1. the reaction BH3* → BH2* + H* on Mo(110) precovered with 8.0 O per nm², 1.12 nm² cell: r²SCAN+rVV10//rev-vdW-DF2 (remark: the same calculation in rev-vdW-DF2 missed its lab check on clean surfaces' barriers; the layer rearranges into a higher form than its reference, and a lower one may exist) activation barrier from the adsorbed reactant 0.26 eV
2. *CH3NC → *CH2NC + *H over Ir(111): RPBE//rev-vdW-DF2 activation barrier from the adsorbed reactant 1.32 eV
3. reaction Ru(C6H6)(chd)* → Ru(cyclo[CCHCHCHCHCH])(chd)* + H* on Ru(0001) precovered with 7.5 NH per nm², 1.59 nm² cell, chd: 1,3-cyclohexadiene: r²SCAN+rVV10//rev-vdW-DF2 (remark: the same calculation in rev-vdW-DF2 missed its lab check on clean surfaces' barriers) activation barrier from the adsorbed reactant 0.92 eV, energy of the transition state relative to the gas-phase reactant -0.18 eV
4. the reaction cyclo[C(CCH3)CHCHCHCH]* → cyclo[C(CCH3)CCHCHCH]* + H* on Al/Ni-terminated NiAl(110): rev-vdW-DF2 (remark: this method missed its lab check) activation barrier from the adsorbed reactant 0.54 eV
5. *CHCHCHCHCHCHCHCH → *CHCHCHCHCHCHCCH + *H over Cu(111): rev-vdW-DF2 (remark: this method missed its lab check) activation barrier from the adsorbed reactant 1.50 eV
6. the reaction CH2C(CH2)NH2* → CH2C(CH2)NH* + H* on Al-terminated θ-CuAl2(001): rev-vdW-DF2 (remark: this method missed its lab check) activation barrier from the adsorbed reactant 0.99 eV
7. reaction Al(iPr-amd)Cl* → AlCl* + iPr-amd* on Al/Co-terminated CoAl(110), iPr-amd: N,N'-diisopropylacetamidinate: rev-vdW-DF2 (remark: this method missed its lab check; the program warned about an electronic state) activation barrier from the adsorbed reactant 0.75 eV
8. Al(CH3CH(CH2)CH3)3Br* → Al(CH3CH(CH2)CH3)2Br* + CH3CH(CH2)CH3* on the Al-terminated Al3Ti(110) surface: r²SCAN+rVV10//rev-vdW-DF2 (remark: the same calculation in rev-vdW-DF2 missed its lab check; only an estimate, as no saddle converged) activation barrier from the adsorbed reactant 0.50 eV
9. reaction Mo((CH3)3CN)2(CH3NCH2)(N(CH3)2)* → Mo((CH3)3CN)2(N(CH3)2)* + CH3NCH2* on Si-terminated Mo3Si(110): rev-vdW-DF2 (remark: this method missed its lab check; the barrier may be too low, as DFT didn't follow the whole path) activation barrier from the adsorbed reactant 0.36 eV
10. dissociation of adsorbed cyclo[C(CH2CH3)(SiCl3)CHCHCHCH] into adsorbed EtCp and SiCl3 on the Ni/Si-terminated (111) surface of NiSi: optB88-vdW//rev-vdW-DF2 (remark: the same calculation in rev-vdW-DF2 missed its lab check; a lower path, on which other bonds change too, may exist) activation barrier from the adsorbed reactant 1.64 eV, energy of the transition state relative to the gas-phase reactant -0.12 eV
11. the reaction HCN* → CN* + H* on W(110): r²SCAN+rVV10//rev-vdW-DF2 (remark: the same calculation in rev-vdW-DF2 missed its lab check) activation barrier from the adsorbed reactant 1.24 eV, energy of the transition state relative to the gas-phase reactant -2.82 eV
12. *CH3CHCH → *CH3CCH + *H over Rh(111): rev-vdW-DF2 (remark: this method missed its lab check) activation barrier from the adsorbed reactant 0.23 eV
13. elementary step CH2CCHCCH2* + * → CH2CCHCCH* + H* on RuAl(100) with Al termination: RPBE//rev-vdW-DF2 activation barrier from the adsorbed reactant 1.40 eV
14. elementary step CH2CNH* + * → CH2CN* + H* on TaSi2(10-12) with Si termination: r²SCAN+rVV10//rev-vdW-DF2 (remark: the same calculation in rev-vdW-DF2 missed its lab check) activation barrier from the adsorbed reactant 1.31 eV, energy of the transition state relative to the gas-phase reactant -1.34 eV
15. scission of surface-bound CHCHCC into surface-bound C2H2 and C2 on the Al/Rh termination of RhAl(110): r²SCAN+rVV10//rev-vdW-DF2 (remark: the same calculation in rev-vdW-DF2 missed its lab check) activation barrier from the adsorbed reactant 1.47 eV
16. the reaction Ta(NH3)Cl4* → TaCl4* + NH3* on N-terminated ε-TaN(10-11): RPBE//rev-vdW-DF2 activation barrier from the adsorbed reactant 0.88 eV
17. reaction W((CH3)3CN)2* → W(CH3C(CH2)(CH3)N)((CH3)3CN)* + H* on Si-terminated tetragonal WSi2(112): rev-vdW-DF2 (remark: this method missed its lab check) activation barrier from the adsorbed reactant 1.51 eV
18. the reaction CH2CCH* → CH2* + CHC* on Si-terminated IrSi(011) (axes b < a < c): rev-vdW-DF2 (remark: this method missed its lab check) activation barrier from the adsorbed reactant 1.39 eV
19. the reaction CH3O* → HCHO* + H* on Ru/Si-terminated CsCl-type RuSi(110): RPBE//rev-vdW-DF2 activation barrier from the adsorbed reactant 1.26 eV
20. reaction Nb(N(CH3)2)* → Nb(CH3NCH2)* + H* on Si-terminated NbSi2(10-12): optB88-vdW//rev-vdW-DF2 (remark: the same calculation in rev-vdW-DF2 missed its lab check; the barrier may be too low, as DFT didn't follow the whole path) activation barrier from the adsorbed reactant 1.06 eV
21. bond cleavage in CH3C(CH2)CH3* yielding CH3C(CH)CH3* and H* on the Mo/N-terminated (001) facet of β-phase Mo2N: RPBE//rev-vdW-DF2 activation barrier from the adsorbed reactant 0.66 eV, energy of the transition state relative to the gas-phase reactant 0.54 eV
22. reaction cyclo[CH2CHCHCHCHCH]* → C6H6* + H* on Si-terminated TiSi(210) (axes b < c < a): RPBE//rev-vdW-DF2 activation barrier from the adsorbed reactant 0.14 eV
23. reaction CH3N(C)CCHN(CH2)CH2* → CH2N(CH2)CHC* + CH3NC* on Ni-terminated δ-Ni2Si(100) (axes b < a < c): rev-vdW-DF2 (remark: this method missed its lab check) activation barrier from the adsorbed reactant 1.02 eV
24. scission of surface-bound Ir(CH2CHCH2)(CO)2 into surface-bound Ir(CH2CHCH2)(CO) and CO on the Al/Ir termination of IrAl(110): rev-vdW-DF2 (remark: this method missed its lab check) activation barrier from the adsorbed reactant 0.27 eV